Relaxed structures from a DFT study of W on Si's site at the Si core of the basal 30° Shockley partial in SiC (P63mc)

They can include metastable forms and reference structures, such as a clean host or a free molecule. Learned potentials proposed many of the starting structures, and made any amorphous part.

The defect in the dipole's cell (C448Si447W, net moment 2 μB), relaxed in r2SCAN:
896
Lattice="19.1785 -20.1684 -0.681 18.2296 20.1684 0.7312 0 0 12.3107" pbc="T T T"
Si 11.869 0.264 0.047
Si 20.809 -2.2 0.13
C 15.394 -0.33 0.086
C 17.273 -17.956 0.196
Si 20.837 -17.333 0.197
C 20.892 -5.354 0.238
Si 19.1 -4.729 0.226
C 19.045 -2.834 0.156
C 24.396 -2.802 0.186
Si 15.489 -2.219 0.192
Si 26.164 -2.136 0.171
C 15.554 -15.433 0.29
C 20.888 -15.443 0.25
Si 19.114 -14.809 0.262
C 19.141 -12.914 0.292
C 24.502 -12.927 0.313
Si 15.586 -12.287 0.327
Si 20.925 -12.291 0.291
C 15.592 -10.403 0.326
C 20.931 -10.399 0.301
Si 17.369 -9.772 0.302
Si 22.712 -9.764 0.321
C 17.36 -7.88 0.283
C 22.703 -7.863 0.312
Si 15.581 -7.261 0.298
Si 20.915 -7.245 0.28
C 15.56 -5.376 0.27
Si 13.78 -4.756 0.311
Si 24.459 -4.698 0.273
C 13.74 -2.863 0.275
Si 10.25 -2.318 0.337
C 13.807 -12.901 0.367
C 10.257 -10.39 0.429
C 26.288 -10.404 0.381
Si 12.037 -9.774 0.377
Si 28.071 -9.767 0.447
C 12.033 -7.892 0.357
Si 10.253 -7.286 0.418
Si 26.277 -7.218 0.388
C 10.249 -5.414 0.421
C 26.267 -5.31 0.353
C 28.065 -7.851 0.473
Si 8.48 -4.785 0.496
C 8.487 -2.907 0.535
C 31.687 -5.358 0.599
Si 29.918 -4.698 0.567
Si 8.668 0.247 0.591
C 3.223 -2.845 0.667
C 30.038 -2.822 0.734
Si 5.001 -2.222 0.651
Si 31.802 -2.18 0.724
C 5.076 -0.328 0.749
Si 3.328 0.312 0.778
Si 35.427 0.322 0.843
C 31.899 -0.287 0.857
Si 30.164 0.374 0.943
C 3.427 2.202 0.875
Si 7.051 2.787 0.938
C 8.848 2.114 0.989
C 30.214 2.264 1.046
Si 33.743 2.847 0.968
C 7.091 4.684 0.996
Si 5.304 5.337 0.964
Si 7.112 7.86 1.039
Si 10.699 5.296 1.121
Si 32.019 5.377 1.075
C 10.691 7.212 1.123
Si 28.484 2.978 1.153
C 28.492 4.832 1.169
Si 26.71 5.422 1.243
C 26.709 7.299 1.233
Si 12.473 7.853 1.205
Si 28.488 7.905 1.175
C 12.465 9.754 1.214
Si 24.927 10.399 1.228
C 24.93 12.28 1.224
Si 12.478 12.919 1.248
C 24.998 2.253 1.318
C 12.498 4.683 1.258
C 23.182 4.753 1.323
Si 16.078 5.349 1.327
Si 21.404 5.372 1.343
C 16.053 7.245 1.283
C 21.384 7.264 1.31
Si 17.829 7.875 1.304
Si 23.154 7.896 1.285
C 17.82 9.764 1.292
C 23.15 9.776 1.266
Si 14.251 10.387 1.261
Si 19.598 10.398 1.293
C 14.257 12.287 1.282
C 19.606 12.291 1.3
Si 17.831 12.914 1.309
Si 23.16 12.908 1.27
C 17.858 14.803 1.341
C 23.176 14.791 1.301
Si 16.087 15.437 1.341
Si 21.413 15.43 1.338
Si 25.071 0.354 1.435
C 14.341 2.189 1.422
C 19.705 2.216 1.427
Si 12.524 2.786 1.353
Si 17.917 2.837 1.426
Si 23.222 2.865 1.372
C 17.866 4.725 1.358
C 16.141 17.334 1.405
Si 17.929 17.963 1.42
C 23.338 -0.296 1.524
Si 19.804 0.32 1.533
C 18.008 19.859 1.499
C 18.057 -0.322 1.573
Si 14.451 0.298 1.6
C 19.934 -17.959 1.723
Si 18.17 -17.328 1.743
C 16.39 -2.846 1.731
C 21.716 -2.823 1.694
Si 18.145 -2.21 1.684
Si 23.483 -2.18 1.687
C 12.663 -0.352 1.694
C 18.217 -15.439 1.796
Si 16.448 -14.805 1.828
Si 21.793 -14.816 1.798
C 21.819 -12.917 1.828
Si 18.252 -12.29 1.836
Si 23.606 -12.295 1.849
C 18.259 -10.402 1.839
Si 20.038 -9.769 1.837
C 14.694 -7.881 1.846
C 20.028 -7.873 1.821
Si 18.245 -7.253 1.814
C 18.222 -5.365 1.778
C 23.573 -5.337 1.814
Si 16.438 -4.739 1.791
Si 21.774 -4.719 1.771
C 27.22 -2.716 1.786
Si 12.827 -2.234 1.807
C 16.472 -12.912 1.857
Si 12.925 -12.274 1.917
C 12.928 -10.397 1.908
C 23.608 -10.398 1.866
Si 14.702 -9.771 1.868
Si 25.392 -9.763 1.911
C 25.383 -7.852 1.916
Si 12.913 -7.266 1.883
Si 23.593 -7.233 1.856
C 12.893 -5.38 1.867
Si 11.113 -4.759 1.944
Si 27.194 -4.654 1.887
Si 9.365 -9.775 1.976
C 9.363 -7.899 1.962
Si 7.59 -7.277 2.022
Si 28.965 -7.226 2.033
C 7.599 -5.401 2.045
C 11.067 -2.832 1.951
C 28.975 -5.323 2.052
Si 5.84 -4.751 2.106
Si 7.667 -2.26 2.117
Si 32.593 -4.721 2.165
C 5.878 -2.857 2.164
Si 2.353 -2.209 2.217
Si 29.078 -2.142 2.183
C 7.828 -0.368 2.195
C 32.669 -2.825 2.252
Si 34.454 -2.2 2.28
C 2.423 -0.314 2.295
Si 0.671 0.319 2.319
Si 6.027 0.287 2.277
C 34.533 -0.304 2.375
Si 32.776 0.336 2.417
Si 27.635 0.555 2.362
C 6.127 2.174 2.445
Si 4.346 2.819 2.43
C 29.28 -0.278 2.477
C 32.852 2.225 2.507
C 4.395 4.712 2.488
Si 9.782 2.727 2.619
Si 31.101 2.873 2.581
C 9.792 4.645 2.625
C 31.13 4.759 2.624
Si 8.002 5.309 2.558
C 8.008 7.221 2.583
C 27.621 2.373 2.715
Si 29.372 5.422 2.7
C 29.378 7.298 2.707
Si 9.793 7.849 2.651
C 9.787 9.756 2.677
Si 11.57 10.392 2.745
Si 25.852 2.92 2.828
C 25.828 4.792 2.8
Si 13.396 5.329 2.799
Si 24.054 5.397 2.845
C 13.376 7.231 2.759
C 18.722 7.254 2.85
C 24.044 7.282 2.821
Si 15.155 7.865 2.81
Si 20.494 7.883 2.846
Si 25.818 7.904 2.778
C 15.145 9.757 2.807
C 20.487 9.769 2.83
C 25.816 9.777 2.76
Si 16.928 10.393 2.829
Si 22.263 10.402 2.81
C 11.57 12.299 2.771
C 16.935 12.289 2.843
C 22.27 12.29 2.812
Si 15.157 12.913 2.831
Si 20.498 12.914 2.84
C 11.608 2.135 2.896
C 22.355 2.23 2.93
Si 15.239 2.824 2.949
C 15.191 4.713 2.867
C 20.527 4.736 2.893
Si 18.746 5.36 2.89
C 15.186 14.805 2.865
C 20.52 14.8 2.871
Si 18.754 15.435 2.889
C 18.801 17.329 2.948
C 26.051 -0.248 2.988
Si 22.442 0.336 3.044
C 17.037 2.206 2.974
Si 20.576 2.847 2.952
C 15.402 -0.334 3.13
C 20.695 -0.311 3.09
Si 17.148 0.31 3.087
C 19.043 -2.834 3.237
C 24.446 -2.788 3.25
Si 20.805 -2.199 3.21
C 17.275 -17.956 3.275
Si 20.839 -17.333 3.273
C 20.889 -15.443 3.328
Si 19.115 -14.809 3.339
C 15.561 -5.376 3.345
C 20.89 -5.356 3.317
Si 19.099 -4.729 3.305
Si 24.476 -4.691 3.345
C 13.74 -2.867 3.332
Si 15.488 -2.222 3.257
Si 26.237 -2.117 3.261
Si 11.792 0.255 3.295
C 15.556 -15.432 3.369
C 13.808 -12.901 3.446
C 19.141 -12.914 3.369
C 24.5 -12.925 3.39
Si 15.586 -12.287 3.404
Si 20.925 -12.291 3.368
C 15.593 -10.403 3.401
C 20.931 -10.4 3.378
Si 17.369 -9.772 3.379
Si 22.712 -9.766 3.398
C 12.033 -7.892 3.434
C 17.36 -7.88 3.359
C 22.701 -7.865 3.39
Si 15.581 -7.261 3.375
Si 20.914 -7.246 3.358
C 26.282 -5.298 3.421
Si 13.781 -4.758 3.384
C 10.257 -10.389 3.507
C 26.287 -10.406 3.458
Si 12.037 -9.774 3.453
Si 28.07 -9.77 3.526
Si 10.253 -7.287 3.486
Si 26.283 -7.212 3.461
C 10.248 -5.417 3.492
C 28.065 -7.859 3.55
Si 8.477 -4.791 3.585
Si 29.896 -4.698 3.628
C 8.475 -2.918 3.646
Si 10.229 -2.317 3.597
C 31.675 -5.349 3.675
C 3.225 -2.845 3.739
C 29.946 -2.802 3.721
Si 5.003 -2.222 3.72
Si 31.761 -2.185 3.787
C 5.085 -0.327 3.792
Si 3.332 0.311 3.836
Si 8.595 0.261 3.84
C 31.867 -0.29 3.944
Si 35.431 0.322 3.923
C 3.43 2.201 3.949
Si 30.109 0.36 4.022
Si 7.037 2.802 4.023
Si 33.745 2.848 4.047
Si 5.3 5.342 4.043
C 8.813 2.138 4.085
C 30.209 2.247 4.121
C 7.083 4.694 4.075
Si 7.111 7.858 4.116
C 10.219 -0.507 4.159
Si 28.476 2.93 4.238
Si 10.7 5.296 4.196
Si 32.022 5.379 4.154
C 10.691 7.211 4.198
C 12.503 4.688 4.329
C 28.488 4.805 4.25
Si 26.713 5.416 4.321
C 26.71 7.295 4.311
Si 12.474 7.852 4.282
Si 28.488 7.907 4.253
C 12.466 9.752 4.292
C 23.151 9.776 4.344
Si 14.25 10.389 4.339
Si 24.928 10.399 4.306
C 24.931 12.281 4.3
Si 12.474 12.923 4.325
Si 23.161 12.908 4.346
C 24.997 2.261 4.391
Si 12.537 2.796 4.425
Si 23.223 2.866 4.446
C 17.864 4.724 4.436
C 23.182 4.754 4.4
Si 16.076 5.347 4.405
Si 21.405 5.373 4.42
C 16.053 7.244 4.361
C 21.385 7.264 4.387
Si 17.829 7.875 4.382
Si 23.155 7.896 4.362
C 17.819 9.764 4.37
Si 19.598 10.397 4.37
C 14.255 12.29 4.36
C 19.606 12.291 4.378
Si 17.831 12.913 4.387
C 17.859 14.803 4.419
C 23.177 14.791 4.374
Si 16.089 15.437 4.42
Si 21.414 15.43 4.413
Si 25.11 0.368 4.496
C 14.357 2.191 4.494
C 19.702 2.215 4.506
Si 17.914 2.835 4.504
C 16.15 17.332 4.488
Si 17.934 17.963 4.501
C 23.359 -0.29 4.583
Si 19.793 0.32 4.611
C 18.011 19.859 4.579
C 18.038 -0.32 4.653
Si 14.536 0.297 4.662
C 19.938 -17.96 4.801
Si 18.172 -17.329 4.821
Si 21.779 -4.718 4.845
C 16.378 -2.843 4.809
C 21.728 -2.821 4.763
Si 18.136 -2.209 4.761
Si 23.501 -2.175 4.751
C 12.847 -0.367 4.75
C 18.218 -15.439 4.874
Si 16.449 -14.804 4.907
Si 21.79 -14.812 4.877
C 16.472 -12.911 4.935
C 21.817 -12.915 4.906
Si 18.252 -12.29 4.913
Si 23.606 -12.296 4.928
C 18.258 -10.402 4.917
C 23.609 -10.399 4.944
Si 14.707 -9.777 4.945
Si 20.037 -9.77 4.914
C 14.705 -7.894 4.924
C 20.026 -7.874 4.898
Si 18.243 -7.254 4.892
Si 23.594 -7.233 4.93
C 12.927 -5.419 4.944
C 18.217 -5.365 4.855
C 23.578 -5.337 4.883
Si 16.433 -4.738 4.869
C 27.197 -2.731 4.88
Si 12.872 -2.261 4.881
Si 12.925 -12.273 4.994
C 12.928 -10.396 4.986
Si 25.392 -9.762 4.987
C 9.366 -7.891 5.041
C 25.385 -7.85 4.989
Si 12.93 -7.286 4.961
Si 11.153 -4.838 5.018
Si 27.187 -4.66 4.97
C 11.167 -3.009 5.02
Si 9.366 -9.771 5.054
Si 7.589 -7.278 5.102
Si 28.963 -7.229 5.108
C 7.591 -5.406 5.126
C 28.971 -5.325 5.124
Si 5.831 -4.757 5.184
Si 32.588 -4.723 5.238
C 5.846 -2.87 5.244
Si 7.604 -2.252 5.199
Si 29.024 -2.145 5.226
C 32.648 -2.828 5.312
Si 2.362 -2.209 5.296
Si 34.444 -2.201 5.349
C 7.616 -0.358 5.295
C 2.443 -0.314 5.372
C 34.533 -0.306 5.447
Si 0.681 0.318 5.397
Si 5.931 0.303 5.369
C 29.164 -0.261 5.528
Si 32.779 0.332 5.481
C 6.103 2.188 5.525
Si 4.335 2.831 5.511
C 32.852 2.222 5.581
C 4.389 4.72 5.566
Si 8.003 5.309 5.635
Si 9.801 2.739 5.687
Si 31.1 2.866 5.651
C 9.798 4.652 5.702
C 31.129 4.753 5.698
C 8.009 7.22 5.661
Si 9.793 7.847 5.729
C 27.591 2.372 5.785
Si 29.373 5.421 5.769
C 13.375 7.228 5.838
C 29.378 7.297 5.781
C 9.788 9.753 5.754
C 25.817 9.779 5.837
Si 11.57 10.391 5.822
C 11.569 12.299 5.848
C 10.245 -0.516 5.899
Si 25.837 2.928 5.901
C 15.19 4.712 5.948
C 25.822 4.797 5.879
Si 13.394 5.325 5.88
Si 24.052 5.4 5.923
C 18.722 7.254 5.927
C 24.043 7.284 5.899
Si 15.154 7.864 5.888
Si 20.495 7.883 5.924
Si 25.819 7.904 5.855
C 15.145 9.758 5.884
C 20.488 9.769 5.908
Si 16.927 10.393 5.907
Si 22.264 10.402 5.888
C 16.934 12.289 5.92
C 22.271 12.291 5.889
Si 15.156 12.914 5.909
Si 20.499 12.914 5.917
C 15.184 14.806 5.941
C 20.523 14.801 5.949
C 25.945 -0.286 6.043
C 11.638 2.154 5.955
C 22.358 2.229 6.006
Si 15.235 2.822 6.03
Si 20.577 2.847 6.028
C 20.528 4.735 5.97
Si 18.746 5.36 5.967
Si 18.756 15.435 5.967
C 18.809 17.33 6.027
Si 22.451 0.335 6.109
Si 27.589 0.553 6.147
C 17.034 2.206 6.056
C 15.394 -0.33 6.242
C 20.702 -0.312 6.161
Si 11.869 0.264 6.202
Si 17.143 0.311 6.185
C 19.043 -2.835 6.308
C 24.423 -2.803 6.328
Si 15.488 -2.219 6.348
Si 20.807 -2.201 6.28
Si 26.2 -2.141 6.334
C 17.274 -17.956 6.352
Si 20.838 -17.333 6.353
C 15.555 -15.434 6.446
C 20.889 -15.443 6.406
Si 19.115 -14.809 6.418
C 19.141 -12.914 6.447
Si 20.925 -12.291 6.447
C 17.36 -7.88 6.438
Si 20.915 -7.246 6.434
C 15.56 -5.376 6.426
C 20.89 -5.356 6.39
Si 19.1 -4.73 6.38
Si 24.466 -4.7 6.422
C 13.74 -2.863 6.431
C 13.807 -12.902 6.523
C 24.501 -12.929 6.468
Si 15.586 -12.288 6.483
C 15.592 -10.403 6.481
C 20.931 -10.4 6.456
C 26.287 -10.408 6.535
Si 12.037 -9.774 6.533
Si 17.368 -9.772 6.457
Si 22.712 -9.766 6.475
C 12.033 -7.892 6.512
C 22.702 -7.865 6.465
Si 15.581 -7.261 6.453
Si 26.28 -7.217 6.538
C 26.275 -5.305 6.5
Si 13.78 -4.756 6.466
Si 10.25 -2.318 6.492
C 10.257 -10.391 6.584
Si 28.069 -9.773 6.602
C 28.063 -7.862 6.626
Si 10.253 -7.286 6.573
C 10.25 -5.414 6.577
Si 8.48 -4.785 6.651
Si 29.894 -4.703 6.69
C 8.488 -2.907 6.691
C 29.941 -2.805 6.744
Si 8.668 0.247 6.747
C 31.675 -5.351 6.751
C 3.225 -2.846 6.823
Si 5.002 -2.222 6.807
Si 31.759 -2.193 6.85
C 5.076 -0.328 6.904
Si 3.328 0.312 6.934
C 31.881 -0.298 7.002
Si 35.427 0.322 6.998
C 3.428 2.202 7.03
Si 30.142 0.343 7.08
C 8.849 2.114 7.144
Si 7.051 2.787 7.093
Si 33.743 2.846 7.123
Si 5.304 5.337 7.119
C 30.204 2.242 7.19
C 7.091 4.684 7.151
Si 32.02 5.376 7.23
Si 7.112 7.857 7.193
Si 28.48 2.969 7.305
C 28.491 4.826 7.324
Si 10.698 5.296 7.277
C 10.69 7.211 7.278
Si 28.488 7.904 7.33
C 12.498 4.683 7.413
Si 26.711 5.419 7.398
C 16.053 7.245 7.438
C 26.709 7.297 7.389
Si 12.473 7.852 7.36
Si 23.155 7.896 7.44
C 12.465 9.752 7.37
C 17.82 9.764 7.447
C 23.151 9.775 7.422
Si 14.25 10.388 7.416
Si 19.598 10.398 7.448
Si 24.927 10.398 7.384
C 14.255 12.29 7.437
C 24.93 12.28 7.379
Si 12.474 12.921 7.402
Si 23.16 12.908 7.426
C 24.996 2.252 7.471
Si 12.524 2.786 7.509
Si 23.222 2.864 7.526
C 17.866 4.725 7.513
C 23.182 4.752 7.478
Si 16.078 5.349 7.482
Si 21.404 5.372 7.498
C 21.385 7.264 7.465
Si 17.829 7.875 7.459
C 19.606 12.291 7.455
Si 17.831 12.914 7.464
C 17.858 14.803 7.495
C 23.177 14.79 7.457
Si 16.088 15.437 7.495
Si 21.414 15.43 7.493
Si 25.065 0.351 7.586
C 14.341 2.189 7.577
C 19.705 2.215 7.582
Si 17.917 2.836 7.581
C 16.145 17.332 7.558
Si 17.932 17.963 7.574
C 18.056 -0.322 7.728
C 23.333 -0.299 7.674
Si 19.804 0.32 7.687
C 18.008 19.859 7.654
C 21.711 -2.825 7.838
Si 18.145 -2.211 7.838
Si 23.476 -2.185 7.825
C 12.663 -0.352 7.849
Si 14.452 0.298 7.755
C 19.934 -17.959 7.878
Si 18.17 -17.329 7.898
C 18.222 -5.366 7.932
Si 16.438 -4.74 7.946
Si 21.772 -4.721 7.921
C 16.39 -2.847 7.886
C 18.217 -15.439 7.952
Si 16.448 -14.805 7.983
Si 21.793 -14.816 7.954
C 16.472 -12.912 8.012
C 21.819 -12.918 7.984
Si 18.252 -12.29 7.991
Si 23.606 -12.296 8.004
C 18.259 -10.402 7.995
C 23.607 -10.4 8.021
Si 14.702 -9.771 8.023
Si 20.038 -9.769 7.992
C 14.694 -7.881 8.002
C 20.028 -7.873 7.976
Si 12.913 -7.266 8.039
Si 18.246 -7.254 7.969
Si 23.592 -7.236 8.007
C 12.893 -5.38 8.022
C 23.571 -5.342 7.96
Si 27.183 -4.664 8.044
C 27.192 -2.728 7.95
Si 12.827 -2.234 7.963
Si 12.925 -12.275 8.072
C 12.928 -10.397 8.063
Si 9.365 -9.775 8.131
Si 25.391 -9.766 8.063
C 9.363 -7.899 8.118
C 25.382 -7.858 8.064
Si 11.113 -4.759 8.099
C 11.067 -2.832 8.106
Si 7.59 -7.277 8.178
Si 28.962 -7.233 8.18
C 7.599 -5.401 8.201
C 28.969 -5.334 8.19
Si 5.84 -4.751 8.261
Si 32.59 -4.726 8.314
C 5.878 -2.857 8.32
Si 7.667 -2.26 8.273
Si 29.044 -2.161 8.267
C 32.655 -2.829 8.379
Si 2.353 -2.209 8.373
Si 34.446 -2.201 8.422
C 7.828 -0.368 8.35
Si 6.027 0.287 8.433
C 2.423 -0.314 8.45
C 34.527 -0.306 8.525
Si 0.671 0.319 8.474
Si 27.629 0.543 8.508
C 29.268 -0.299 8.627
Si 32.767 0.33 8.564
C 6.127 2.174 8.6
Si 4.346 2.819 8.586
C 4.396 4.712 8.643
C 32.848 2.22 8.657
Si 31.095 2.863 8.729
Si 8.001 5.308 8.714
C 8.008 7.22 8.738
Si 9.782 2.727 8.775
C 9.792 4.645 8.78
C 31.128 4.752 8.774
Si 9.793 7.849 8.807
C 9.787 9.755 8.833
C 27.618 2.363 8.868
Si 29.371 5.418 8.854
C 13.376 7.23 8.915
C 29.377 7.296 8.861
Si 25.818 7.903 8.934
C 25.816 9.776 8.915
Si 11.57 10.39 8.899
C 11.57 12.297 8.926
Si 25.851 2.916 8.982
C 15.191 4.713 9.022
C 20.527 4.735 9.049
C 25.828 4.79 8.955
Si 13.396 5.329 8.954
Si 18.746 5.36 9.045
Si 24.055 5.396 9.001
C 18.722 7.254 9.005
C 24.044 7.281 8.977
Si 15.155 7.864 8.965
Si 20.494 7.883 9.001
C 15.146 9.757 8.961
C 20.487 9.769 8.985
Si 16.928 10.392 8.984
Si 22.263 10.401 8.965
C 16.935 12.289 8.998
C 22.27 12.289 8.967
Si 15.157 12.913 8.986
Si 20.498 12.914 8.995
C 15.185 14.805 9.018
C 20.52 14.8 9.026
Si 18.754 15.435 9.044
C 26.038 -0.253 9.136
C 11.608 2.135 9.051
C 17.037 2.206 9.13
C 22.355 2.229 9.085
Si 15.239 2.824 9.105
Si 20.576 2.847 9.107
C 18.801 17.329 9.103
C 20.695 -0.312 9.245
Si 17.148 0.31 9.242
Si 22.442 0.334 9.197
C 15.403 -0.334 9.286
C 17.273 -17.956 9.428
Si 20.838 -17.334 9.429
C 19.042 -2.835 9.391
C 24.401 -2.796 9.386
Si 15.489 -2.223 9.412
Si 20.805 -2.201 9.362
Si 26.173 -2.131 9.392
C 15.555 -15.433 9.522
C 20.889 -15.443 9.483
Si 19.115 -14.81 9.495
C 19.141 -12.914 9.525
C 24.5 -12.925 9.546
Si 20.925 -12.291 9.524
C 20.931 -10.4 9.534
Si 17.369 -9.772 9.534
C 17.361 -7.88 9.514
C 22.702 -7.865 9.545
Si 15.582 -7.261 9.531
Si 20.915 -7.246 9.513
C 15.561 -5.376 9.5
C 20.89 -5.355 9.47
Si 13.782 -4.758 9.539
Si 19.099 -4.73 9.46
Si 24.461 -4.697 9.494
C 13.741 -2.867 9.488
Si 11.792 0.255 9.45
C 13.807 -12.902 9.6
Si 15.586 -12.288 9.558
C 15.592 -10.404 9.556
C 26.287 -10.404 9.614
Si 12.037 -9.774 9.608
Si 22.712 -9.766 9.553
C 12.033 -7.893 9.589
Si 10.253 -7.287 9.641
Si 26.276 -7.225 9.61
C 10.248 -5.417 9.647
C 26.263 -5.324 9.563
C 10.257 -10.389 9.662
Si 28.071 -9.769 9.682
C 28.065 -7.853 9.707
Si 8.477 -4.791 9.74
Si 29.909 -4.731 9.746
C 29.99 -2.86 9.74
C 31.685 -5.365 9.828
C 8.475 -2.918 9.802
Si 10.229 -2.317 9.753
C 3.224 -2.845 9.894
Si 5.002 -2.222 9.876
Si 31.774 -2.187 9.922
C 5.085 -0.327 9.948
Si 3.332 0.311 9.991
Si 8.595 0.262 9.996
C 31.866 -0.295 10.096
Si 35.428 0.321 10.075
C 3.43 2.201 10.105
Si 30.107 0.35 10.182
C 8.813 2.138 10.241
Si 7.037 2.802 10.178
Si 33.743 2.847 10.199
C 7.083 4.694 10.23
Si 5.301 5.342 10.198
C 10.219 -0.507 10.315
C 30.21 2.245 10.27
Si 32.02 5.376 10.306
Si 7.111 7.859 10.272
Si 28.476 2.925 10.391
C 28.487 4.802 10.404
Si 10.7 5.296 10.351
C 10.691 7.211 10.354
Si 12.474 7.852 10.438
Si 28.488 7.907 10.408
C 12.465 9.753 10.449
C 24.998 2.261 10.547
C 12.503 4.688 10.484
Si 26.713 5.415 10.476
C 16.053 7.244 10.516
C 21.384 7.264 10.542
C 26.71 7.294 10.466
Si 17.829 7.874 10.537
Si 23.154 7.896 10.517
C 17.819 9.764 10.525
C 23.151 9.776 10.499
Si 14.252 10.386 10.494
Si 19.598 10.397 10.526
Si 24.927 10.399 10.461
C 14.258 12.285 10.515
C 19.606 12.291 10.533
C 24.93 12.281 10.456
Si 12.479 12.915 10.48
Si 17.831 12.913 10.542
Si 23.16 12.908 10.501
C 23.177 14.791 10.529
Si 25.108 0.37 10.649
C 14.357 2.191 10.649
Si 12.538 2.795 10.58
Si 23.224 2.865 10.602
C 17.864 4.724 10.591
C 23.182 4.753 10.555
Si 16.076 5.347 10.561
Si 21.405 5.372 10.575
C 17.858 14.803 10.574
Si 16.087 15.436 10.573
Si 21.413 15.43 10.568
C 16.142 17.332 10.635
C 23.358 -0.291 10.738
C 19.703 2.214 10.661
Si 17.915 2.834 10.66
Si 17.93 17.963 10.653
C 18.008 19.858 10.733
C 18.039 -0.32 10.809
Si 14.536 0.297 10.817
Si 19.794 0.319 10.767
C 21.72 -2.822 10.919
Si 18.138 -2.209 10.917
Si 23.488 -2.177 10.905
C 12.847 -0.367 10.906
C 19.936 -17.961 10.955
Si 18.17 -17.33 10.976
C 18.217 -15.44 11.029
Si 21.79 -14.812 11.032
Si 18.244 -7.253 11.047
C 18.219 -5.365 11.011
C 23.575 -5.337 11.04
Si 16.433 -4.738 11.025
Si 21.776 -4.718 11.001
C 16.379 -2.843 10.965
C 27.014 -2.794 10.983
Si 12.873 -2.261 11.036
Si 16.448 -14.805 11.061
C 16.471 -12.912 11.09
C 21.817 -12.915 11.062
Si 12.925 -12.274 11.149
Si 18.252 -12.29 11.069
Si 23.606 -12.295 11.083
C 12.929 -10.396 11.141
C 18.259 -10.402 11.072
C 23.608 -10.399 11.1
Si 14.707 -9.777 11.1
Si 20.037 -9.769 11.07
Si 25.391 -9.763 11.143
C 14.705 -7.894 11.079
C 20.027 -7.873 11.054
C 25.384 -7.852 11.146
Si 12.93 -7.286 11.116
Si 23.593 -7.233 11.086
C 12.927 -5.419 11.099
Si 27.135 -4.681 11.114
Si 9.366 -9.771 11.21
C 9.366 -7.891 11.196
Si 11.153 -4.838 11.173
C 11.167 -3.008 11.175
Si 7.589 -7.278 11.257
Si 28.962 -7.215 11.266
C 7.591 -5.406 11.281
C 28.968 -5.283 11.279
Si 5.83 -4.757 11.339
Si 32.589 -4.726 11.394
C 5.846 -2.87 11.399
Si 7.603 -2.252 11.354
W 28.972 -2.228 11.389
C 32.646 -2.828 11.465
Si 2.359 -2.209 11.45
Si 34.444 -2.202 11.501
C 7.616 -0.358 11.451
C 2.442 -0.314 11.527
Si 5.931 0.303 11.524
C 34.534 -0.306 11.601
Si 0.679 0.317 11.551
Si 32.781 0.333 11.636
C 29.193 -0.189 11.729
C 6.103 2.188 11.681
C 32.852 2.223 11.734
Si 4.335 2.831 11.666
C 4.389 4.72 11.721
Si 9.8 2.74 11.842
Si 31.1 2.868 11.804
Si 8.003 5.31 11.791
C 8.009 7.221 11.816
C 27.59 2.382 11.945
C 9.798 4.652 11.857
C 31.129 4.755 11.851
Si 29.373 5.422 11.922
C 29.378 7.298 11.935
Si 9.793 7.848 11.884
C 9.787 9.755 11.91
C 25.821 4.8 12.035
Si 13.394 5.325 12.035
C 13.375 7.228 11.994
Si 15.155 7.863 12.043
Si 25.818 7.904 12.01
C 15.146 9.756 12.039
C 25.817 9.779 11.992
Si 11.568 10.393 11.977
Si 22.264 10.402 12.043
C 11.568 12.304 12.005
C 22.271 12.291 12.044
C 10.245 -0.516 12.054
C 11.638 2.154 12.11
Si 25.836 2.932 12.058
C 15.19 4.712 12.103
C 20.529 4.735 12.126
Si 18.747 5.36 12.122
Si 24.051 5.401 12.078
C 18.722 7.254 12.083
C 24.042 7.285 12.054
Si 20.495 7.883 12.079
C 20.488 9.77 12.063
Si 16.927 10.392 12.062
C 16.935 12.289 12.076
Si 15.157 12.913 12.064
Si 20.498 12.914 12.073
C 15.185 14.805 12.096
C 20.522 14.801 12.104
Si 18.755 15.435 12.122
C 25.947 -0.28 12.197
C 17.035 2.206 12.212
C 22.359 2.229 12.162
Si 15.235 2.822 12.185
Si 20.578 2.846 12.184
C 18.804 17.33 12.181
C 20.704 -0.312 12.318
Si 17.144 0.311 12.34
Si 22.454 0.335 12.266
Si 27.59 0.567 12.321
